Computed values

DFT (r2SCAN) predicts that Ca$_{68}$Zr$_{20}$B$_{7}$Mg$_{5}$ amorphous alloy (remark: a learned potential made the glass; the alloy has partly unmixed) has a specific electrical resistance at 300 K (Kubo-Greenwood) of 117 μΩ·cm. r2SCAN+rVV10 predicts that amorphous 54SiO$_{2}$–26MgO–20TiO$_{2}$ (mol%) (remark: a learned potential made the glass) has a specific heat capacity in the harmonic approximation at 100 K of 0.266 J g⁻¹ K⁻¹, a specific heat capacity in the harmonic approximation at 150 K of 0.428 J g⁻¹ K⁻¹, a specific heat capacity in the harmonic approximation at 200 K of 0.560 J g⁻¹ K⁻¹, a specific heat capacity in the harmonic approximation at 250 K of 0.666 J g⁻¹ K⁻¹, a specific heat capacity in the harmonic approximation at 300 K of 0.751 J g⁻¹ K⁻¹ and a specific heat capacity in the harmonic approximation at 400 K of 0.874 J g⁻¹ K⁻¹. r2SCAN+rVV10 gives a-Ga$_{7}$Se$_{93}$ (remark: a learned potential made the glass) a specific heat capacity in the harmonic approximation at 100 K of 0.230 J g⁻¹ K⁻¹, a specific heat capacity in the harmonic approximation at 150 K of 0.269 J g⁻¹ K⁻¹, a specific heat capacity in the harmonic approximation at 200 K of 0.288 J g⁻¹ K⁻¹, a specific heat capacity in the harmonic approximation at 250 K of 0.298 J g⁻¹ K⁻¹, a specific heat capacity in the harmonic approximation at 300 K of 0.304 J g⁻¹ K⁻¹ and a specific heat capacity in the harmonic approximation at 400 K of 0.310 J g⁻¹ K⁻¹. r2SCAN+rVV10 predicts that a-As$_{26}$Ge$_{20}$Se$_{54}$ (remark: a learned potential made the glass; its conductivities tend to be high) has a Cahill minimum lattice thermal conductivity at 300 K of 0.28 W/m-K, a high-temperature k$_{min}$ from the Cahill model of 0.28 W/m-K, a longitudinal sound velocity of 2.31 km s⁻¹ and a transverse acoustic velocity of 1.28 km s⁻¹. DFT (r2SCAN) gives amorphous Ge43As9Te25Se23 (remark: a learned potential made the glass) a static dielectric constant of 23.084. hybrid DFT (HSE06) predicts that C on the O site in a-Al$_{42.86}$O$_{42.86}$N$_{14.29}$ (remark: this method missed its lab check in oxides; a learned potential made the glass; often inside a band) has a spread (1σ) across sites of the vertical defect level above E$_{v}$ for charge +1 to +2 of 0.28 eV and a spread (1σ) across sites of the vertical defect level above E$_{v}$ for charge -1 to -2 of 0.62 eV. r2SCAN+rVV10 gives a-Hf$_{0.51}$Al$_{0.49}$O$_{1.457}$N$_{0.199}$ (remark: a learned potential made the glass; this method failed its lab check; its conductivities tend to be low) a thermal conductivity (Allen-Feldman, 300 K) of 0.899 W/m-K and a 300 K thermal diffusivity of 0.352 mm²/s. r2SCAN+rVV10 predicts that amorphous 20.1La$_{2}$O$_{3}$–35.1GeO$_{2}$–35.1TiO$_{2}$–9.7Ta$_{2}$O$_{5}$ (mol%) (remark: a learned potential made the glass) has a density ρ of 5.62 g/cc. r2SCAN+rVV10 predicts that amorphous In54Sn30Zn16 oxide (remark: a learned potential made the glass) has a Cahill minimum lattice thermal conductivity at 300 K of 0.91 W/m-K, a high-temperature k$_{min}$ from the Cahill model of 1.0 W/m-K, a longitudinal sound velocity of 5.03 km s⁻¹ and a transverse acoustic velocity of 2.54 km s⁻¹. r2SCAN with HSE06's shift gives amorphous 75HfO$_{2}$–14.4Sc$_{2}$O$_{3}$–10.6La$_{2}$O$_{3}$ (mol%) (remark: a learned potential made the glass) a calculated Tauc band gap of 5.509 eV and an index of refraction (n) for 633 nm light of 2.067. r2SCAN+rVV10 gives amorphous Si21Ag15Te56Se8 (remark: a learned potential made the glass; this method failed its lab check; its conductivities tend to be low) a 100 K thermal conductivity by the Allen-Feldman (AF) method of 0.135 W/m-K, a 150 K thermal conductivity by the Allen-Feldman (AF) method of 0.140 W/m-K, a 200 K thermal conductivity by the Allen-Feldman (AF) method of 0.143 W/m-K, a 250 K thermal conductivity by the Allen-Feldman (AF) method of 0.144 W/m-K, a 400 K thermal conductivity by the Allen-Feldman (AF) method of 0.145 W/m-K and a 500 K thermal conductivity by the Allen-Feldman (AF) method of 0.146 W/m-K. DFT (r2SCAN) gives amorphous 52.6GeO$_{2}$–42.1ZnO–5.3Al$_{2}$O$_{3}$ (mol%) (remark: a learned potential made the glass) a static dielectric constant of 10.360.